First-principles data

## subsurface interstitial O under the ferromagnetic Co(0001) surface, the most weakly bound atom of an adsorbed layer of 4.2 O atoms/nm² (2 per cell), with the others left on the surface, most stable site up to 2.15 Å deep
RPBE on rescaled rev-vdW-DF2 geometries results
remark: the same calculation in rev-vdW-DF2 missed its lab check on pure metals
energy relative to adsorbed O: 2.46 eV

## O absorbed interstitially just under the Si-terminated PtSi(011) surface, in the b < a < c setting, O surface density 1.3 atoms/nm², most stable site in the first 2.37 Å below the surface
RPBE on rescaled rev-vdW-DF2 geometries results
remark: the same calculation in rev-vdW-DF2 missed its lab check on pure metals; metastable, as a structure with a displaced host atom lies lower; reference state: metastable, as a structure with a displaced host atom lies lower
energy relative to adsorbed O: 1.78 eV

## O absorbed interstitially just under the Sc-terminated ScSi(010) surface, axes c < a < b, the most weakly bound atom of an adsorbed layer of 10.3 O atoms/nm² (6 per cell), with the others left on the surface, most stable site up to 2.15 Å deep
RPBE on rescaled rev-vdW-DF2 geometries results
remark: the same calculation in rev-vdW-DF2 missed its lab check on pure metals; a whole plane shifted sideways, so it may depend on the slab's size; metastable, as a structure with another adatom moved lies lower; reference state: metastable, as a structure with a displaced host atom lies lower
energy relative to adsorbed O: 0.70 eV

## subsurface interstitial O under the Si-terminated MnP-type RhSi(011) surface, axis convention b < a < c, 10.1 O atoms per nm² (8 per cell), most weakly bound atom in the most stable subsurface site at 2.15–4.3 Å, other atoms of the layer left on the surface
BEEF-vdW on rescaled rev-vdW-DF2 geometries results
remark: the same calculation in rev-vdW-DF2 missed its lab check on pure metals; the layer reconstructs the surface, and other reconstructions may be lower; a whole plane shifted sideways, so it may depend on the slab's size; reference state: metastable, as a structure with a displaced host atom lies over 1 eV lower
energy relative to adsorbed O: 0.74 eV